Calculated properties

1. tetragonal HfZr$_2$Zn$_3$ (No. 123), (110) facet, 4.6 Å slab: DFT (PBEsol) work function Φ 4.24 eV
2. BaSrAg2Zn2 (P-3m1): DFT (PBEsol) mean atomic volume 26.1 Å³ per atom